Computed values

At the optB86b-vdW level, BaAg2O2 (space group No. 141) (remark: doubtful: it includes the strain energy of another functional's geometry) shows a heat of formation of -1.3 eV per atom. According to HSE06, Li2CdSiSe4 (space group No. 82) has a heat of formation of -0.9 eV per atom.